Compound, Symmetry, Theory, Result
LaAg6Zn2, P4/mmm, r2SCAN meta-GGA, nearest-neighbour spacing d(Zn–Zn) 2.53 Å; nearest-neighbour bond length d(Ag–Zn) 2.63 Å; nearest-neighbour spacing d(Ag–Ag) 2.89 Å; nearest-neighbour bond length d(La–Zn) 3.28 Å
LiBiTi2O6, R3, r2SCAN meta-GGA, nearest-neighbour bond length d(Ti–O) 1.85 Å; nearest-neighbour bond length d(Li–O) 2.13 Å; nearest-neighbour bond length d(Bi–O) 2.32 Å
Ti5NbAl2, I4/mmm, r2SCAN meta-GGA, nearest-neighbour bond length d(Ti–Nb) 2.79 Å; nearest-neighbour spacing d(Ti–Ti) 2.79 Å; nearest-neighbour bond length d(Ti–Al) 2.81 Å
YCo2Sb2, I4/mmm, r2SCAN meta-GGA, nearest-neighbour bond length d(Co–Sb) 2.46 Å; nearest-neighbour bond length d(Y–Sb) 3.33 Å
Hf8Pd3In, P4/mmm, r2SCAN meta-GGA, nearest-neighbour bond length d(Hf–Pd) 2.87 Å; nearest-neighbour spacing d(Hf–Hf) 3.05 Å; nearest-neighbour bond length d(Hf–In) 3.10 Å
NaOsO2F2, P21/c, r2SCAN meta-GGA, nearest-neighbour bond length d(Os–O) 1.87 Å; nearest-neighbour bond length d(Os–F) 1.99 Å; nearest-neighbour bond length d(Na–F) 2.19 Å
Ru2Rh, Cmcm, r2SCAN meta-GGA, nearest-neighbour spacing d(Ru–Ru) 2.63 Å; nearest-neighbour spacing d(Rh–Rh) 2.65 Å
Tl2Cr2AsS6, C2/m, r2SCAN meta-GGA, nearest-neighbour bond length d(Cr–S) 2.41 Å; nearest-neighbour bond length d(As–S) 2.47 Å; nearest-neighbour bond length d(Tl–S) 3.17 Å